{"formula": "B4 zinc(II) oxide", "case": "Al on the Zn site, N_defect = 1e20 cm^-3, charge state +1, free-carrier scattering omitted", "xc": "PBEsol (partly with r²SCAN force constants) + T-matrix and Boltzmann transport", "remark": "the same calculation in r2SCAN missed its lab check on dopants that give free carriers; the defect's scattering is probably a little low", "κL (⊥ c, 300 K) [W/(m·K)]": 37.7, "lattice thermal conductivity along the c axis at 300 K [W/(m·K)]": 41.2}
{"formula": "BiPd2O4", "sg": "P-1", "case": "r2SCAN structure, axes a < b < c", "xc": "r2SCAN", "remark": "it has a gap, or nearly one, in some functional, so may be no metal", "ρ0λ from the directionally averaged conductivity in the constant-mean-free-path approximation [×10⁻¹⁶ Ω m²]": 66.8}
{"formula": "InGaZnO₄ in a low-density amorphous state at 5.53 g/cm³", "case": "Zn atom (bonded to 3 O; 3.79 Å from the defect) at interstitial H (charge -1; as H on metal; nearest metals Ga at 1.6 Å, Zn at 1.7 Å, Ga at 3.1 Å, Ga at 3.1 Å and Ga at 3.1 Å)", "xc": "LAK on r²SCAN geometries", "remark": "such values missed their lab check; a learned potential made the glass; usually not the lowest form at this charge", "nuclear quadrupole coupling constant C_Q of ⁶⁷Zn [MHz]": 51.0}
{"formula": "rutile-based superlattice of TiO₂ and SnO₂ layered parallel to the (001) plane", "case": "1 and 3 cation planes in turn, stress-free, space group Cmmm, the ideal rutile cell's axes a ≤ b", "xc": "PBEsol on r²SCAN+rVV10 geometries", "remark": "not checked against measurements", "avg. Sn Born effective charge (BEC, aa component) [e]": 4.34, "mean Sn BEC along b [e]": 4.34, "mean Z*cc(Sn) [e]": 4.81, "avg. Ti Born effective charge (BEC, aa component) [e]": 5.63, "mean Ti BEC along b [e]": 5.63, "mean Z*cc(Ti) [e]": 6.49}
{"formula": "cubic indium(III) phosphide", "sg": "No. 216", "case": "sheared along [001] on (110), cell otherwise free to relax", "xc": "r2SCAN", "shear force per unit deformed area at 1.4% shear strain [GPa]": 0.64, "shear force per unit deformed area at 3.5% shear strain [GPa]": 1.61, "shear force per unit deformed area at 7% shear strain [GPa]": 3.20, "shear force per unit deformed area at 10.5% shear strain [GPa]": 4.82, "shear force per unit deformed area at 14% shear strain [GPa]": 6.41, "shear force per unit deformed area at 17.5% shear strain [GPa]": 8.01}
{"formula": "the gas-phase protolysis Rh(CH2CHCH2)3 + HI → Rh(CH2CHCH2)2I + CH3CHCH2", "xc": "PW6B95-D3(BJ)//ωB97X-D3(BJ)", "remark": "the same calculation in ωB97M-V missed its lab check on transition metals' reaction enthalpies", "enthalpy change of the reaction at 298 K [kJ mol⁻¹]": -90.7}
{"formula": "gaseous Fe(OAc)2", "xc": "r²SCAN-D4//PBE0-D3(BJ)", "E(triplet) − E(quintet) [kJ mol⁻¹]": 27.0}
{"formula": "m-hafnia", "case": "pair made of the H interstitial and C on the O site, O site in a shell of 3 Hf, mean radius 2.08 Å, charge states +2 and +1 with net moments of 1 μB and 0 μB respectively", "xc": "HISS", "remark": "it has rearranged away from the named sites; one charge is never the lowest (negative U); this method missed its lab check", "(+1/+2) charge transition level above the VBM [eV]": 3.04, "(+1/+2) charge transition level below the CBM [eV]": 3.53}
{"formula": "orthorhombic rhodium silicide", "sg": "No. 62", "case": "off-stoichiometric, +0.2 at.% Si", "xc": "r²SCAN + transition-state theory with r²SCAN vibrations", "remark": "this method missed its lab check on diffusion in compounds; a lower path may exist", "Arrhenius activation energy of the b-axis net-transport diffusion coefficient (not the tracer one) of Si at 300 °C [eV]": 1.93, "log10 D_Si (cm²/s) at 100 °C, ∥ b, net transport, not tracer": -28.8, "log10 D_Si (cm²/s) at 300 °C, ∥ b, net transport, not tracer": -19.7, "log10 D_Si (cm²/s) at 400 °C, ∥ b, net transport, not tracer": -17.2, "pre-exponential D0 for net mass transport of Si along [010], non-tracer [cm²/s]": 0.002, "Va of D_Si parallel to the b-axis (net-transport diffusivity, not tracer) [atomic volumes]": 0.10}
{"formula": "Hf–O bond cleavage in Hf(OH)₃-OHf(OH)₃ (a cluster model of HfO₂) by HF together with H₃O⁺ in aqueous solution", "case": "microsolvated by 3 additional H2O, c(preassociated etchant) = 1 mol/L, entering ligand first adds to the metal center", "xc": "ωB97M-V/C-PCM//B3LYP-D4", "remark": "this method missed its lab check; includes the metal's uptake of water; the metal may hold too few waters; forms with a further bridge, which can be much lower, were left out", "Gibbs energy change ΔG for forming the prereaction complex from the separated reactants at 25 °C [kJ mol⁻¹]": -203.3, "ΔG_TS1 relative to the sum of the isolated reactants (Hf–F bond making, T = 25 °C) [kJ mol⁻¹]": -155.5, "G_rel of the intermediate after coordination of a new non-water ligand to the metal and before bond cleavage (25 °C, reference: separated reactants) [kJ mol⁻¹]": -253.3, "ΔG of TS2 vs. separated reactants (Hf–O cleavage, 25 °C) [kJ mol⁻¹]": -168.4, "Gibbs free energy of the product complex relative to the separated reactants at 25 °C [kJ mol⁻¹]": -236.3}
{"formula": "clean W(110) surface after uptake of 14.2 O atoms/nm²", "case": "0.85 nm² surface cell", "xc": "RPBE//r²SCAN+rVV10", "remark": "r2SCAN+rVV10 missed its lab check on level shifts", "WF [eV]": 6.05, "change in surface work function compared with the surface before modification [eV]": 1.41}
{"formula": "monoclinic ordered Hf₀.₅Zr₀.₅O₂", "sg": "No. 4", "case": "Zn interstitial, ordered alloy, under the most favorable growth conditions for the defect, Δμ_Zn = 0 eV relative to the elemental phase", "xc": "r²SCAN with HSE06 band edges", "remark": "a lower state may be missing; not checked against measurements", "formation energy at the VBM for charge state +2 [eV]": -2.84, "formation energy at the VBM for charge state +1 [eV]": 1.63, "formation energy at the VBM for charge state 0 [eV]": 5.59, "formation energy with the Fermi level at midgap [eV]": 2.87}
{"formula": "Cr adatom on a freestanding 2H-WS₂ monolayer", "xc": "r²SCAN+rVV10", "remark": "not checked against measurements", "binding energy of the free neutral atom to the sheet (positive if bound) [eV]": 1.05}
{"formula": "C", "sg": "Fd-3m", "case": "F on C's site, charge 0, spin 3/2, about C3v symmetry, nucleus: C with 3 C at 1.47 to 1.48 Å, with the most spin, mean of 3 alike", "xc": "r²SCAN on HSE06 geometries", "remark": "a state with opposed spins is lower; not HSE06's ground state", "Voronoi spin population of the atom [electrons]": 0.706}
{"formula": "bare Ru(0001)", "case": "Cl atom (bonded to 3 Ru of the surface) of the adsorbed product of the step MoCl5 → MoCl4* + Cl*, coverage 0.99 per nm²", "xc": "r²SCAN+rVV10", "remark": "the product may have lower forms", "closest Cl–Ru contact distance to the surface [Å]": 2.45, "longest adsorbate–surface Cl–Ru bond [Å]": 2.54, "height along the surface normal, measured from the adsorbate-free slab's topmost heavy atom [Å]": 1.9}
{"formula": "α-quartz SiO2", "sg": "P3221", "case": "Pd on Si's site, net spin 2 μB at charge 0 and 1 μB at charge -1, in a metastable form at charge 0", "xc": "HSE06", "remark": "a lower state was found; such barriers missed their lab check, and real ones can be far lower", "classical hole-capture energy barrier from the crossing of the configuration-coordinate curves, initial charge -1 [eV]": 1.13, "Marcus activation energy for hole capture by the defect in charge state -1 [eV]": 0.75}